Task: estimate the r2SCAN+U result for Li3V3O8 (R-3m).
Answer: density 3.65 g/cm³, energy above competing phases 110 meV/atom and states at Fermi level 0.25 per eV per atom

Q: What does DFT (r2SCAN) give for Sr6Au2Pb (Immm)?
A: The density is 5.62 g/cm³, the cohesive energy is 2.86 eV/atom and the states at Fermi level is 0.474 per eV per atom.

Task: estimate the DFT (r2SCAN) result for Na2PdP (R3m).
Answer: density 3.97 g/cm³, cohesive energy 2.86 eV/atom and states at Fermi level 0.35 per eV per atom

Task: estimate the DFT (r2SCAN) result for CoNiBe2 (Fm-3m).
Answer: density 6.60 g/cm³, cohesive energy 4.60 eV/atom and states at Fermi level 0.33 per eV per atom

Task: estimate the DFT (r2SCAN) result for Ca2MnAs2 (Ibam).
Answer: density 3.94 g/cm³, energy above competing phases -37 meV/atom and cohesive energy 3.80 eV/atom

Q: What does DFT (r2SCAN) give for pabstite (BaSnSi3O9)?
A: The density is 4.12 g/cm³, the energy above competing phases is -28 meV/atom and the cohesive energy is 6.10 eV/atom.

Task: estimate the DFT (PBE) result for La2O2(TeO3) (P-1).
Answer: density 6.14 g/cm³, energy above competing phases 24 meV/atom and cohesive energy 5.89 eV/atom

Q: What does r2SCAN+rVV10 give for Bi2NBr2F (Pm)?
A: The density is 7.78 g/cm³, the energy above competing phases is 151 meV/atom and the cohesive energy is 3.10 eV/atom.

Task: estimate the r2SCAN+rVV10 result for CuCr2Te3Br (Ima2).
Answer: density 6.06 g/cm³, cohesive energy 3.41 eV/atom and states at Fermi level 0.036 per eV per atom

Task: estimate the DFT (PBEsol) result for PdRhO4 (P2/m).
Answer: density 7.37 g/cm³ and states at Fermi level 0.59 per eV per atom

Q: What does DFT (r2SCAN) give for Ra2GdBiO6 (P4/mmm)?
A: The density is 8.96 g/cm³, the energy above competing phases is 101 meV/atom, the cohesive energy is 5.10 eV/atom and the states at Fermi level is 0.16 per eV per atom.

Task: estimate the DFT (r2SCAN) result for Th2Co7 (R-3m).
Answer: density 10.97 g/cm³, energy above competing phases 53 meV/atom, cohesive energy 5.03 eV/atom and states at Fermi level 1.00 per eV per atom

Task: estimate the DFT (r2SCAN) result for SrAs2O6 (P-31m).
Answer: density 4.93 g/cm³, energy above competing phases -93 meV/atom and cohesive energy 4.66 eV/atom

Task: estimate the DFT (PBE) result for CsB3Br3 (Fm-3m).
Answer: density 3.12 g/cm³, energy above competing phases 173 meV/atom and cohesive energy 4.04 eV/atom

When HgPo (Fm-3m) is measured, the density is 11.1 g/cm³ (halite type).
Task: estimate the r2SCAN+rVV10 result for HgPo (mercury polonide) (Fm-3m).
Answer: density 11.41 g/cm³, energy above competing phases 56 meV/atom, cohesive energy 1.58 eV/atom and states at Fermi level 0.60 per eV per atom

Task: estimate the r2SCAN+U result for KLiNi2O4 (P21/c).
Answer: density 4.73 g/cm³ and energy above competing phases 43 meV/atom